DFT results

Ba3SrNb2O9 (P-3m1), Mg substituting for Nb, 1 in 4
functional: DFT-HSE06
remark: doubtful: two programs disagree under PBEsol
substitution energy E_sub: 8.73 eV

Mg₃Sc₃CuGe₂ (No. 189)
functional: PET-OMAD-S (machine-learned potential)
modulus of rigidity (Hill average): 52.05 GPa
E_VRH: 126.2 GPa
C11: 132.6 GPa
C12: 32.30 GPa
C13: 52.56 GPa
C33: 119.1 GPa

TiMnRhSn (No. 216), neutral Rh_Mn, 32-atom cell
functional: CAM-B3LYP
remark: doubtful
net μ_spin per cell: 2 μB
largest single-site spin moment (m_max): 0.909 μB

2H-TaS2 (P63/mmc)
functional: SCAN+rVV10
average DOS within approximately ±0.4 eV of the Fermi level: 0.615 states/eV per atom

La5Ag3 (P4/mmm)
functional: DFT-r2SCAN
average DOS within approximately ±0.2 eV of the Fermi level: 1.161 states/eV per atom

Zr₃Fe₂Au(101) surface (No. 123), 5.9 Å film
functional: DFT-HSE06
remark: doubtful: it includes the strain energy of another functional's geometry
surface energy γ: 1.57 J m⁻²

AlAsSiS (No. 156), ultrathin sheet, 3 layers
functional: HSEsol
remark: doubtful
ionization energy: 6.26 eV

AgIn₃P₂Te₂ (No. 115), Ge_In (next to 2 P and 2 Te), 1 in 12
functional: DFT-r2SCAN
lattice parameter a: 4.325 Å
c lattice constant: 12.61 Å
average nearest-neighbor distance at the 4-coordinate dopant site: 2.591 Å
atomic volume change ΔΩ/Ω_0: -0.546 %

HfSn₂SiO₈ (No. 71)
functional: DFT-r2SCAN
crystal density: 7.118 g cm⁻³
mean nearest-neighbour (NN) spacing: 1.907 Å
lattice parameter a: 6.156 Å
b lattice parameter: 6.532 Å
c lattice constant: 6.636 Å
mean Sn–neighbor distance (6 nearest neighbors): 2.059 Å

GdCo₂B₂C(100) surface (No. 139), 3.5 Å film
functional: DFT-PBEsol
surface energy γ: 2.46 J m⁻²

C54 RuAl₂, Zr_Al, 1 in 16
functional: DFT-PBEsol
substitution energy E_sub: 1.76 eV

Y₃ScTe₈ (No. 5)
functional: PET-MAD-S 1.6 (machine-learned potential)
modulus of rigidity (Hill average): 19.76 GPa
E_VRH: 50.68 GPa
highest Gamma-point phonon wavenumber of the calculated cell: 185.1 cm⁻¹
E_mix (ref. ScTe₂ and YTe₂, both Immm): 7.716 meV/atom
Poisson's ratio ν_H in the Hill approximation: 0.282
longitudinal wave speed c_L in a polycrystal: 3.267 km/s